Simulation summary

At the rev-vdW-DF2 level, Sn2SrBr6 (C2/m) shows a density of 4.59 g/cm³ and an energy above competing phases of 21 meV/atom.
According to r2SCAN, niobium-doped WS2 with a dopant concentration of 10^17.3 cm⁻³, grown at 900 °C and anion share 0 (remark: an upper limit) has a log10 of the compensating charge per cm³ of 12.
According to PBEsol, ZrIr3B4 (P63/m) has a formation energy of -0.57 eV/atom.
According to r2SCAN, Cs2BeTiO4 (F-43m) has a volume of 16.3 Å³/atom.